Simulation summary

* trigonal ZrNa2I6 (space group P-31m, trigonal): r2SCAN volume 39 Å³ per atom
* cubic Th7P8 (space group Fm-3m, cubic): r2SCAN, from the optical spectrum plasma energy of the free electrons 3.63 eV
* rhombohedral SbAs4 (space group R-3m, rhombohedral): rev-vdW-DF2 energy of formation 0.1 eV per atom
* rhombohedral Sc2GeTe (space group R-3m, rhombohedral): r2SCAN resistivity at 300 K 24 μΩ cm
* cubic W3Sr2Cs2O12 (space group P213, cubic): r2SCAN net moment 0.0 μB per atom
* CsZn2Cl5 (space group P31m): r2SCAN+rVV10 largest coupling of a longitudinal thickness vibration 8.0 %, largest longitudinal piezoelectric strain coefficient 13.4 pC/N, largest longitudinal piezoelectric stress coefficient 0.28 C/m², largest transverse coefficient e31,f of a clamped film 0.16 C/m², largest longitudinal piezoelectric voltage coefficient 309.0 mV m/N, largest harvesting figure e31,f²/ε 0.5 GPa
* hexagonal ZrLiSb (space group P63/mmc, hexagonal): r2SCAN density 6.20 g/cm³, cohesive energy 3.86 eV/atom, states at Fermi level 0.427 per eV per atom
* Li7Si2 (space group P-6m2): r2SCAN net moment 0.0 μB per atom